First-principles data

| Crystal | Space group | Case | Method | Remark | Result |
|---|---|---|---|---|---|
| monoclinic TlGa3Ge4Te4 | Cm | - | PET-OMat-S+D3(BJ) (machine-learned potential) | - | V/N 28.6 Å3/atom |
| tetragonal RuCuAl4(100) | I422 | 8.9 Å thick film | r2SCAN meta-GGA | - | density of states within about 0.2 eV of the Fermi energy 0.503 states/eV per atom |
| monoclinic Al2Ga2P2AsSb | Cm | - | DFT (PBEsol) | - | lattice parameter a 13.33 angstrom; unit-cell parameter b 4.016 angstrom; c 6.947 angstrom; density 4.101 g/cm^3; average nearest-neighbor distance 2.409 angstrom; β (conventional cell) 100.1 degrees |
| tetragonal ordered CdS0.5Se0.5 | P-4m2 | substitutional Mn impurity at the Cd site (Mn_Cd), x_Mn = 25% | DFT (PBE) | - | total spin moment per cell 5 Bohr magnetons; maximum local spin moment 4.092 Bohr magnetons |
| rutile-type IrO2(001) | - | 4.7 Å thick film | PET-MAD-S 1.6 (machine-learned potential) | - | specific surface energy 3.10 J m⁻² |
| CaCN2 | R-3m | (11-20) surface, 3.7 Å film | r2SCAN meta-GGA | - | ionization potential 5.55 eV |
| cubic ordered In0.5Ga0.5(110) | Pm-3m | 10.0 Å thick film | DFT (PBE) | - | E_vac − EF 3.81 eV |
| WMoS3Te | Pm | - | DFT-LDA | doubtful | electron effective mass m* 0.66 m0 |
| chalcopyrite CuAlSe2 | I-42d | substitutional Cl impurity at the Se site (Cl_Se), substituted fraction x = 1/16 | DFT (PBEsol) | - | ΔE_sub 1.30 eV |
| Mg3ZnTe4 | P-43m | I substituting for Te, 1 in 16 | r2SCAN meta-GGA | - | lattice parameter a 6.406 angstrom; average distance from the impurity site to the 4 nearest atoms 3.102 angstrom; volume change per atom 1.471 % |
| Co | - | slab model of the (0001) surface, roughly 14 Å in thickness, outermost Co sites occupied by Ni | r2SCAN meta-GGA | - | E_vac − EF 4.68 eV |
| monoclinic Hf2TaC3(100) | C2/m | 6.8 Å thick film | DFT (PBEsol) | - | E_vac − EF 3.72 eV |